Calculated properties

We ran harmonic transition-state theory on r2SCAN+rVV10//rev-vdW-DF2 on COOH(ads) → CO2(ads) + H(ads) on HfSi(210) (Si termination, b < c < a setting) (remark: the same calculation in rev-vdW-DF2 missed its lab check on barriers) and found that its log10 of the forward rate constant in s⁻¹ at 200 °C is 8.5, its log10 of the forward rate constant in s⁻¹ at 300 °C is 9.3, its log10 of the forward rate constant in s⁻¹ at 400 °C is 9.8 and its log10(k_rev/s⁻¹) at 300 °C, per site at unit coverages is 1.9.
When the reaction TiI4(g) + 4 SiH3CH3(g) → TiSi2(s) + 2 SiI2(g) + 4 H2(g) + 4 CH4(g), per TiI4 consumed is calculated with RPBE//rev-vdW-DF2 (remark: this method missed its lab check, putting depositions too far uphill), the E_elec(products) − E_elec(reactants) is 1.45 eV, the Δ_rG at 200 °C, p_i = 1 bar for every gas is -1.25 eV, the Δ_rG at 300 °C, p_i = 1 bar for every gas is -1.80 eV and the Δ_rG at 400 °C, p_i = 1 bar for every gas is -2.36 eV.
When V dissolved in dinickel silicide (Ni2Si) (space group Pnma) (chemical potentials bounded by the elemental phases or spontaneous vacancy formation, competing compounds not considered) is calculated with RPBE on r2SCAN geometries (remark: the same calculation in r2SCAN missed its lab check), the activation energy for Ni-vacancy-mediated diffusion at equilibrium under Ni-rich conditions, referenced to the most stable site is 3.19 eV and the equilibrium activation energy Q for diffusion via Ni vacancies in the Si-rich limit, measured from its lowest-energy site is 1.76 eV.
We ran DD-r2SCAN on Zn(Ga)–V(Ga) in gallium nitride (GaN) (spin state with total moment 1 μB for defect charge +1 and 0 μB for defect charge 0) (remark: the same atoms are lower as another defect; the carrier changes its orbital on the way; such barriers missed their lab check, and real ones can be far lower) and found that its classical electron capture barrier at charge +1 from the configuration coordinate diagram is 0.92 eV, its Marcus activation energy for electron capture by the defect in charge state +1 is 1.01 eV and its hole capture barrier from Marcus theory (initial charge state 0) is 0.21 eV.
When an In atom (with a share of the trapped electrons; neighbours O at 2.10, 2.13, 2.22 and 2.27 Å; nearest metal Zn at 2.84 Å; 2.43 Å from the defect) at an O vacancy holding one H (charge -1; as H on metal; the missing O was bonded to 1 In and 2 Zn; nearest metals Zn at 1.9 Å, Zn at 2.0 Å, In at 2.4 Å, In at 2.7 Å and Zn at 2.8 Å) in amorphous InGaZnO_x (In/Ga/Zn molar ratio 5/1/6) is calculated with r2SCAN ΔSCF (remark: not checked against measurements; a learned potential made the glass; metals trap two of the electrons, and in HSE06 such forms are almost never as stable as charge +1; without the cell's charged background, about 0.2 eV higher per unit of positive charge), the In 3d XPS binding energy shift vs. the mean over In atoms in the defect-free film is -0.08 eV.
When an unsupported (111) thin film of fluorite-structured CeO2 (Fm-3m) with 6 cation layers (2 Gd_Ce and 1 V_O in a bare 1×2 cell of 102 Å², dopants in the first subsurface cation layer) is calculated with PBEsol on r2SCAN+rVV10 geometries (remark: the same calculation in r2SCAN+rVV10 missed its lab check), the ΔE_seg with respect to the film centre (negative favours segregation) is -0.157 eV per Gd.
When Ba(Hf)–S(O) in monoclinic hafnium oxide (charge -1, spin 1/2, on the O site with 3 Hf at a mean 2.08 Å, about C1 symmetry, nucleus: Hf with 7 O at 2.05 to 2.29 Å, 3.39 Å from the atom with the most spin) is calculated with PBEsol on HSE06 geometries (remark: this charge is never the stable one), the spin-up minus spin-down electron count in the atom's Voronoi cell is -0.002 electrons.
We ran r2SCAN+rVV10 on Hf adatom on freestanding h-BN (monolayer) with a Stone-Wales bond-rotation defect (in its most strongly bound position) (remark: the atom heals the defect) and found that its h above the central plane of the sheet is 2.11 Å, its atoms-in-molecules (AIM) charge on Hf is 0.41 e, its site-projected moment of Hf (Hirshfeld scheme) is 1.26 μB, its net magnetic moment (spin) is 2 μB, its shortest Hf-N distance is 2.54 Å and its shortest Hf-B distance is 2.56 Å.
When the etch step (*C)2(*CH)CH + NF2(g) → (*C)2(*CH)C• + NHF2(g) (NF2• taking H) on diamond(100)-(2×1) with 1 H per dimer carbon (2 per dimer) (cell area 1.01 nm²) is calculated with HSE06-D3(BJ)//r2SCAN+rVV10 with a CCSD(T) cluster correction (remark: this method missed its lab check on barriers; semilocal DFT tends to lower or remove radicals' barriers; the product is barely a minimum), the reverse barrier height measured from the adsorbed product state is 0.07 eV.
We ran HISS on a single water molecule incorporated molecularly or as two hydroxyl groups in amorphous indium gallium zinc oxide (In:Ga:Zn = 1:1:4) (remark: a learned potential made the glass; not checked against measurements, and a related check on crystals missed) and found that its site-to-site standard deviation beside voids of the dissociated-minus-intact energy (two hydroxyls minus whole molecule) is 0.50 eV.
We ran r2SCAN+rVV10 on the reaction OH* + EtOH → OEt* + H2O (surface group's replacement) on OH-terminated anatase TiO2(001) with 4.7 terminal OH groups per nm² (1.28 nm² supercell) and found that its q_Bader of the reacting Ti atom at the TS is 2.33 e and its q_Bader of the reacting H atom at the TS is 0.64 e.
We ran GGA-PBEsol on the band of the symmetric N-C stretch of CH3 bonded to N (3 modes per cell) at the reacting site after the step O-SiMe3* + Sn(NMe2)4 → O-Sn(NMe2)3* + SiMe3(NMe2) (earlier: SiMe3(NMe2) binds at O-H and loses NMe2 as HNMe2) on α-cristobalite SiO2(101) surface with 4.9 single silanol groups per nm² (1.6 nm² surface cell) (remark: not checked against measurements; the product may have lower forms; rough, from few k-points) and found that its in-plane IR intensity per cell (x + y) is 220 km/mol.
We ran CCSD(T)//ωB97X-D3(BJ) on the gas-phase DEA reaction WCl3Br2 + e⁻ → WCl3Br + Br⁻ (remark: not checked against measurements; some of this molecule's thresholds have a large triples correction) and found that its minimum energy thermochemically required for the reaction at 0 K is -1.19 eV.
We ran PBEsol (partly with r2SCAN force constants) + T-matrix and Boltzmann transport on the point defect C(In) in indium phosphide (InP) (charge state -1, off-center C, free-carrier scattering neglected, defect concentration 1×10²⁰ cm⁻³) (remark: the same calculation in r2SCAN missed its lab check on dopants that give free carriers; the defect's scattering is probably a little low; rough, as its electronic state depends on the k-points; the force constants are rough) and found that its κ_L (300 K, defect IFC perturbation only) is 16.2 W/m·K.
We ran r2SCAN+rVV10 on a 4-atom Bi cluster on monolayer WS2 (unreacted with the surface) (remark: this method missed its lab check) and found that its energy difference between heaped or upright and flat-lying structures (former minus latter) is -1.57 eV.
When the reaction S(g) → S(surface) on initially unpassivated, dimerized germanium (100) in the buckled p(2×2) structure, after adsorbing 12.5 sulfur atoms per nm² (1.28 nm² supercell) is calculated with rev-vdW-DF2//r2SCAN+rVV10 (remark: r2SCAN+rVV10 missed its lab check on metals; a rebuilt layer, which a real surface needn't reach), the integral reaction energy at this coverage, averaged from zero coverage is -3.91 eV.
When the reaction La(N2H4)* + N2H4(g) → La(N2H4)2* at a top La atom (originally bonded to 8 Cl) on LaCl3(10-10) (1.96 nm² cell) is calculated with ωB97M-V//r2SCAN+rVV10 (remark: not checked against measurements; a state may be metastable), the energy change on ligand uptake is -0.81 eV.
When the reaction AlCl3(g) + H* → AlCl2* + HCl(g) (exchange with a surface group; the molecule's Cl atom bonds to the surface group's H atom, and the rest of the molecule stays on the surface) at a surface In atom on H-terminated InN(0001) (0.75 ML H coverage, 1.30 nm² surface cell) is calculated with rev-vdW-DF2//r2SCAN+rVV10 (remark: not checked against measurements), the E_a (relative to the adsorbed state) is 1.59 eV, the transition state energy with respect to the isolated reactants is 0.11 eV and the activation energy of the reverse reaction starting from the adsorbed products is 0.51 eV.
When a Ga atom (neighbours O at 1.90, 1.90, 1.90 and 1.95 Å; H at 1.72 Å; nearest metal Ga at 2.98 Å; 1.72 Å from the defect) at interstitial H (charge -1; as H on metal; nearest metals Ga at 1.7 Å, In at 1.9 Å, In at 2.9 Å, In at 3.2 Å and Ga at 3.6 Å) in amorphous oxide of In and Ga in the atomic ratio 2:1 is calculated with LAK on r2SCAN geometries (remark: such values missed their lab check; a learned potential made the glass; usually not the lowest form at this charge), the nuclear quadrupole coupling constant C_Q of ⁷¹Ga is 10.9 MHz and the quadrupolar asymmetry parameter η_Q is 0.86.
We ran r2SCAN+rVV10 with HSE06 band edges on the point defect C(Al) in Al4Sb3As (space group P-43m) (atomically ordered alloy) (remark: such peaks were too low in GaN; this method missed its lab check on levels) and found that its peak photon energy emitted if hole capture by the 0 charge state is radiative is 0.64 eV.
We ran r2SCAN molecular dynamics on one impact of a neutral 35 eV Ar atom on p(2×2)-reconstructed Si(100) (initially bare, buckled dimers) after an uptake of 13.5 F atoms nm⁻² (along the surface normal, aiming point 0.1 Å from the uppermost Si atom, trajectory missing F 0.8 Å above the top by 1.30 Å and F 0.6 Å above the top by 1.50 Å, 0 K slab, depth d > 0 below the host's highest atom, d < 0 above it) (remark: one trajectory, not a mean) and found that its instantaneous separation r between the projectile and its nearest neighbour at 1 fs is 3.23 Å, its instantaneous separation r between the projectile and its nearest neighbour at 6 fs is 2.65 Å, its instantaneous separation r between the projectile and its nearest neighbour at 11 fs is 2.13 Å, its instantaneous separation r between the projectile and its nearest neighbour at 16.4 fs is 1.77 Å, its instantaneous separation r between the projectile and its nearest neighbour at 21.8 fs is 1.46 Å and its instantaneous separation r between the projectile and its nearest neighbour at 27.8 fs is 1.80 Å.
When the reaction Mo(PhEt)2* → Mo(PhEt)* + PhEt* on Mo(110) precovered with 9.1 H per nm² (1.75 nm² cell, PhEt: ethylbenzene) is calculated with harmonic transition-state theory on RPBE//rev-vdW-DF2 (remark: the path may rise further; only an estimate, as no saddle converged; may be too fast, as any rise to the separated fragments isn't counted; the reactant is unbound in this method, so this means little), the log10 of the forward rate constant in s⁻¹ at 200 °C is -0.2.
When the point defect Si(Al) in theta-alumina (charge 0, spin 1/2, on the Al site with 4 O at a mean 1.77 Å, about C1 symmetry, nucleus: Al with 4 O at 1.77 to 1.83 Å, 2.56 Å from the atom with the most spin) is calculated with HSE (remark: this charge is never the stable one; the isotropic part lacks core polarization), the isotropic ²⁷Al HFCC is 144 MHz and the ²⁷Al dipolar hyperfine coupling b (A_∥ = a_iso + 2b) is 15.2 MHz.
We ran r2SCAN on HSE06 geometries on S on N's site next to a vacancy of Al in wurtzite AlN (space group P63mc) (charge 0, spin 1, about Cs symmetry, nucleus: Al with 4 N at 1.88 to 1.89 Å, 1.88 Å from the atom with the most spin, mean of 2 alike) and found that its e²qQ/h of ²⁷Al is 2.83 MHz and its spin-up minus spin-down electron count in the atom's Voronoi cell is -0.003 electrons.
We ran LAK on r2SCAN geometries on an O atom (bonded to 1 Ga and 2 Zn; 3.12 Å from the defect) at two interstitial H from a split H2 (charge 0; as one H on metal and a hydroxyl; the metals nearest to either H are Zn at 1.6 Å, Ga at 2.5 Å, Zn at 2.5 Å, Ga at 3.2 Å and In at 3.7 Å) in a-InGaZnO4 (low density, 4.75 g/cc) (remark: such values missed their lab check; a learned potential made the glass) and found that its nuclear quadrupole coupling constant C_Q of ¹⁷O is 3.54 MHz.
When Si(Hf)–Si(Hf) in HZO (HfZrO4) (space group Pc) (polar orthorhombic phase, Hf and Zr in alternate (001) planes, charge -1, spin 1/2, about C1 symmetry, nucleus: Hf with 7 O at 2.10 to 2.24 Å, 3.68 Å from the atom with the most spin) is calculated with r2SCAN on HSE06 geometries (remark: hardly checked against measurements for such a metal; this charge is never the stable one; the isotropic part lacks core polarization), the A_iso(¹⁷⁷Hf) is 12.2 MHz and the dipolar ¹⁷⁷Hf hyperfine coupling constant T (A∥ = a_iso + 2T) is -0.33 MHz.
We ran HSE on interstitial H next to interstitial H in β-Si3N4 (space group P63/m) (net spin 1 μB at charge -1 and 0 μB at charge -2, in a metastable form at charge -2) (remark: one charge is never the lowest (negative U); the pair isn't bound at some charges; from an extrapolated curve; such barriers missed their lab check, and real ones can be far lower) and found that its Marcus activation energy for electron capture by the defect in charge state -1 is 0.27 eV, its classical barrier to hole trapping by the defect in charge state -2, from configuration-coordinate curves is 2.23 eV and its hole capture barrier from Marcus theory (initial charge state -2) is 1.74 eV.
When a silicon vacancy close to the Si(001)/Al2O3 interface (3.0 Å into the Si from interface 2, the lower (001) face of Si against Al2O3, at a site bonded to 4 Si) is calculated with HSE (remark: one site in one model), the total spin magnetization in charge state +2 is 0.00 μB and the d(Si–Si), shortest across the vacancy in the +2 charge state is 2.76 Å.
We ran r2SCAN ΔSCF on r2SCAN+rVV10 geometries on an N atom (in C2H6N; bonded to 2 C, and to Ti of the surface) of the adsorbed product of the step HfCp(NMe2)3 → Hf(C5H5)(NMe2)2* + NMe2* on bare TiN (100) substrate (adsorbed at a surface density of 0.86 × 10¹⁴ per cm²) (remark: not checked against measurements; the program warned about the relaxation's electronic state; the product may have lower forms) and found that its initial-state part of the N 1s shift (relative to N bonded to 2 C and Hf in gaseous HfCp(NMe2)3, a mean over 3 such atoms, after adding the adsorbate-free surface's work function) is -0.20 eV.
We ran harmonic transition-state theory on optB88-vdW//rev-vdW-DF2 on NH3* + Cl* → NH2* + HCl* over Rh(211) at an Cl precoverage of 5.6 per nm² (supercell area of 1.07 nm²) (remark: the same calculation in rev-vdW-DF2 missed its lab check on clean surfaces' barriers; the layer rearranges into a higher form than its reference, and a lower one may exist) and found that its log10 k_fwd (s⁻¹ per site, unit coverages) at 200 °C is -2.5, its log10 k_fwd (s⁻¹ per site, unit coverages) at 300 °C is 0.2, its log10 k_fwd (s⁻¹ per site, unit coverages) at 400 °C is 2.0 and its log10(k_rev/s⁻¹) at 300 °C, per site at unit coverages is 9.4.
We ran LDA on SrHfO3 (perovskite, 8 f.u.) with 1 La-for-Sr and 1 Li-for-Sr substitutions (most stable configuration found, fully relaxed, Pm symmetry, pseudocubic a ≤ b ≤ c, clamped single-domain values at 0 K) (remark: the same calculation in r2SCAN+rVV10 missed its lab check) and found that its average static dielectric constant is 27.4, its static relative permittivity along the a axis is 31.2, its static dielectric tensor component ε_bb is 25.9 and its static dielectric constant along c is 25.0.
We ran r²SCAN on dissolved Li in Ru2Al3 (space group I4/mmm) (rich limits set by the pure elements or spontaneous vacancies, ignoring other compounds) (remark: this method missed its lab check; this route is in doubt) and found that its activation energy for Ru-vacancy-mediated diffusion at equilibrium under Ru-rich conditions, referenced to the most stable site is 6.74 eV, its equilibrium activation energy Q for diffusion via Al vacancies in the Ru-rich limit, measured from its lowest-energy site is 2.98 eV, its equilibrium activation energy Q for diffusion via Ru vacancies in the Al-rich limit, measured from its lowest-energy site is 3.62 eV and its activation energy for Al-vacancy-mediated diffusion at equilibrium under Al-rich conditions, referenced to the most stable site is 6.24 eV.